{"compound": "ALD surface step N2H4* + I* → NH2NH* + HI* on Mo(110) with 5.3 nm⁻² of preadsorbed I", "system": "1.12 nm² cell", "method": "r²SCAN+rVV10//rev-vdW-DF2", "remark": "not checked against measurements; the layer rearranges into a higher form than its reference, and a lower one may exist", "reaction energy (each species adsorbed separately) [eV]": 0.89}
{"compound": "Al(C2H5)2F* dissociation into Al(C2H5)F* and C2H5* on the Al/Ru-terminated RuAl(110) surface", "method": "rev-vdW-DF2", "remark": "this method puts whole depositions too far uphill", "reaction energy (each species adsorbed separately) [eV]": -0.32}
{"compound": "hydrogenated amorphous silicon-carbon alloy (a-SiC:H) with 42 at.% H (model composition Si40C44H60)", "system": "reaction Si-Si + HBr → Si-Br + H-Si of one molecule with one Si-Si bond, at one 2.39 Å bond picked for a low transition state, for a low product and as typical, with the attacked Si bonded to 2 C and 2 Si, and the leaving Si to 1 H, 2 C and 1 Si at angles of 98°, 116° and 116° to the bond", "method": "rev-vdW-DF2 on r²SCAN+rVV10 geometries", "remark": "the same calculation in r2SCAN+rVV10 missed its lab check on reaction energies; the glass is a bond-switching model", "reaction energy (from the free gas and the empty glass, negative if favourable) [eV]": -0.32}
{"compound": "H2O* dissociation to OH* + H* at the (100) surface of iridium", "method": "rev-vdW-DF2", "remark": "not checked against measurements", "reaction energy (each species adsorbed separately) [eV]": -0.44}
{"compound": "splitting of SiFCH3* into co-products CH3* and SiF* on the (111) face of platinum", "method": "RPBE//rev-vdW-DF2", "remark": "not checked against measurements", "reaction energy (each species adsorbed separately) [eV]": -0.09}
{"compound": "bare Rh(111) surface", "system": "reaction SiMe3(NMe2) → SiMe3* + NMe2* (dissociative adsorption), 0.99 nm² cell", "method": "rev-vdW-DF2//r²SCAN+rVV10", "remark": "not checked against measurements; its electronic state is in doubt; r2SCAN+rVV10's magnetism here may be an artefact", "reaction energy (from the separated reactants to the product, at the best site found) [eV]": -1.56}
{"compound": "reaction SiH2I2* → SiH2I* + I* on Si-terminated Mo3Si(110) precovered with 3.0 CO per nm²", "system": "1.35 nm² cell", "method": "optB88-vdW//rev-vdW-DF2", "remark": "not checked against measurements; it may split as it lands; an adsorbed state may be short-lived", "reaction energy (each species adsorbed separately) [eV]": -0.49}
{"compound": "low-density amorphous SiO2", "system": "reaction Si-O + NH3 → Si-NH2 + H-O of one molecule with one Si-O bond, at one 1.63 Å bond picked as typical, with the attacked Si bonded to 4 O, and the leaving O to 2 Si at an angle of 136° to the bond", "method": "r²SCAN on r²SCAN+rVV10 geometries", "remark": "the same calculation in r2SCAN+rVV10 missed its lab check on reaction energies; the glass is a bond-switching model", "reaction energy (from the free gas and the empty glass, negative if favourable) [eV]": 1.03}